Computed values

Task: estimate the r2SCAN+rVV10 result for wurtzite-structure AlN with an overall cation-site Sc fraction of 33.3% and the dopants filling adjacent cation layers along c in turn (Al32Sc16N48 supercell, zero stress, monodomain).
Answer: elastic constant C11 314 GPa, elastic constant C12 127 GPa, elastic constant C13 126 GPa, elastic constant C33 270 GPa and elastic constant C44 71 GPa